Simulation summary

formula, system, theory, remark, result
oxidation by aqueous H2O2 plus HF of the Si-Si back bond of SiH2-Si on an edge of an H-capped Si10 cluster ((100) model), "3 further explicit waters, etchant at 1 mol/L, its parts already together, one-step oxidation", ωB97M-V/C-PCM//B3LYP-D4, this method missed its lab check; the change with temperature is unreliable, "log10 of the Eyring rate per bond in s⁻¹ (80 °C, 1 mol/L of preassociated etchant) -8.9"
Si–O bond cleavage in SiH2(GeH3)-OH (a cluster model of SiGe) by F⁻ in aqueous solution, "3 further explicit waters, etchant at 1 mol/L, associative path", LC-ωPBE-D3(BJ)/SMD//B3LYP-D4, "this method missed its lab check; the change with temperature is unreliable; rough, as its top isn't a saddle", "log10 of the Eyring rate per bond in s⁻¹ (80 °C, 1 mol/L of etchant) -1.5"
the aqueous oxidation of the Ge-Si bond of Ge(SiH3)(OH)2-SiH3 (a cluster model of SiGe) by H2O2, "1 further explicit water, etchant at 1 mol/L, multistep oxidation", PBE0-D3(BJ)/SMD//B3LYP-D4, this method missed its lab check; the change with temperature is unreliable; ωB97M-V's barriers for Ge and SiGe are far above those from measured etch rates, "log10 of the Eyring rate per bond in s⁻¹ (80 °C, 1 mol/L of etchant) -1.8"
NH2O⁻ attack on a Si(OSiH3)3-OH cluster representing SiO2 with Si–O bond rupture in aqueous medium, "3 further explicit waters, etchant at 1 mol/L, associative path", LC-ωPBE-D3(BJ)/SMD//B3LYP-D4, this method missed its lab check; the change with temperature is unreliable, "log10 of the Eyring rate per bond in s⁻¹ (80 °C, 1 mol/L of etchant) -1.0"
the aqueous oxidation of the Cd-S bond of Cd(OH)(H2O)2-SH (a cluster model of CdS) by Br2, "3 further explicit waters, etchant at 1 mol/L, multistep oxidation", LC-ωPBE-D3(BJ)/SMD//B3LYP-D4, "this method missed its lab check; the change with temperature is unreliable; the metal has fewer neighbors than in many solids, so may react far more easily than its film; the metal may hold too few waters; ωB97M-V's barriers on metals are below measured ones", "log10 of the Eyring rate per bond in s⁻¹ (80 °C, 1 mol/L of etchant) 6.7"
Ge–Si oxidation by H2SO5(aq) in SiGe modeled as the GeH(SiH3)(OH)-SiH3 cluster, "3 further explicit waters, etchant at 1 mol/L, its parts already together, one-step oxidation", LC-ωPBE-D3(BJ)/SMD//B3LYP-D4, this method missed its lab check; the change with temperature is unreliable; ωB97M-V's barriers for Ge and SiGe are far above those from measured etch rates, "log10 of the Eyring rate per bond in s⁻¹ (80 °C, 1 mol/L of preassociated etchant) -2.8; log10 of the Eyring rate per bond in s⁻¹ (130 °C, 1 mol/L of preassociated etchant) -2.1"
HF-mediated Ga–N bond scission in the GaN model cluster GaCl2(H2O)-NH2 in water, "3 further explicit waters, etchant at 1 mol/L, a path on which the metal first binds the new group", LC-ωPBE-D3(BJ)/SMD//B3LYP-D4, "this method missed its lab check; the change with temperature is unreliable; the metal has fewer neighbors than in many solids, so may react far more easily than its film; the metal may hold too few waters; ωB97M-V's barriers on metals are below measured ones", "log10 of the Eyring rate per bond in s⁻¹ (80 °C, 1 mol/L of etchant) 4.4"
aqueous cleavage of the Si-O bond of Si(OH)3-OB(OH)2 (a cluster model of borosilicate glass) by HO2⁻ (keeping its O-O bond), "3 further explicit waters, etchant at 1 mol/L, associative path", PBE0-D3(BJ)/SMD//B3LYP-D4, this method missed its lab check; the change with temperature is unreliable, "log10 of the Eyring rate per bond in s⁻¹ (80 °C, 1 mol/L of etchant) 4.0"
HF-assisted peracetic acid oxidation of the Si–H bond in Si(SiH3)2F-H in water (Si cluster model), "3 further explicit waters, etchant at 1 mol/L, its parts already together, multistep oxidation", r2SCAN-D4/SMD//B3LYP-D4, this method missed its lab check; the change with temperature is unreliable, "log10 of the Eyring rate per bond in s⁻¹ (80 °C, 1 mol/L of preassociated etchant) 4.4"
aqueous cleavage of the Si-O bond of Si(C(CH3)3)(CH3)2-OSiH3 (a cluster model of a silylated oxide or low-k film) by water, "3 further explicit waters, in pure water, direct path with no adduct", LC-ωPBE-D3(BJ)/SMD//B3LYP-D4, this method missed its lab check; the change with temperature is unreliable, "log10 of the Eyring rate per bond in s⁻¹ (80 °C, in pure water) -12.8; log10 of the Eyring rate per bond in s⁻¹ (160 °C, in pure water) -9.7"
Si–H oxidation reaction of SiF3-H with the ClO⁻ ion in aqueous solution, "3 further explicit waters, etchant at 1 mol/L, multistep oxidation", PBE0-D3(BJ)/SMD//B3LYP-D4, "this method missed its lab check; the change with temperature is unreliable; only the oxidant's O transfer was searched, and its Cl transfer may be much faster", "log10 of the Eyring rate per bond in s⁻¹ (80 °C, 1 mol/L of etchant) 5.3"
the aqueous cleavage of the Si-Si bond of Si(NH2)3-SiH3 (a cluster model of silicon-rich nitride) by OH⁻, "3 further explicit waters, etchant at 1 mol/L, associative path", DLPNO-CCSD(T)/CBS//B3LYP-D4 plus ωB97M-V/SMD solvation, this method missed its lab check; the change with temperature is unreliable, "log10 of the Eyring rate per bond in s⁻¹ (80 °C, 1 mol/L of etchant) 1.8"
the aqueous cleavage of the Ge-Ge bond of Ge(GeH3)(OH)2-GeH3 (a cluster model of germanium) by HF, "4 further explicit waters, etchant at 1 mol/L, associative path", PBE0-D3(BJ)/SMD//B3LYP-D4, this method missed its lab check; the change with temperature is unreliable; ωB97M-V's barriers for Ge and SiGe are far above those from measured etch rates, "log10 of the Eyring rate per bond in s⁻¹ (80 °C, 1 mol/L of etchant) -8.1"
the aqueous cleavage of the Mo-O bond of MoO2(OH)-OMoO2OH (a cluster model of MoO3) by F⁻, "1 further explicit water, etchant at 1 mol/L, a path on which the metal first binds the new group", r2SCAN-D4/SMD//B3LYP-D4, "this method missed its lab check; the change with temperature is unreliable; the metal has fewer neighbors than in many solids, so may react far more easily than its film; the metal may hold too few waters; with so few waters the barrier may be far off; ωB97M-V's barriers on metals are below measured ones; forms with a further bridge, which can be much lower, were left out", "log10 of the Eyring rate per bond in s⁻¹ (80 °C, 1 mol/L of etchant) 9.0"
cleavage of B-O in B(OH)F-OSi(OH)3 (cluster model for borosilicate glass) by OH⁻/N(CH3)4⁺ in aqueous media, "3 further explicit waters, etchant at 1 mol/L, its parts already together, associative path", ωB97M-V/C-PCM//B3LYP-D4, this method missed its lab check; the change with temperature is unreliable, "log10 of the Eyring rate per bond in s⁻¹ (80 °C, 1 mol/L of preassociated etchant) 3.7"
the aqueous cleavage of the Si-O bond of Si((CH2)3NH2)(OH)2-OSiH3 (a cluster model of a low-k film or a silane's monolayer) by acid hydrolysis with H3O⁺, "3 further explicit waters, etchant at 1 mol/L, associative path", ωB97M-V/C-PCM//B3LYP-D4, this method missed its lab check; the change with temperature is unreliable, "log10 of the Eyring rate per bond in s⁻¹ (80 °C, 1 mol/L of etchant) -2.4; log10 of the Eyring rate per bond in s⁻¹ (160 °C, 1 mol/L of etchant) 0.2"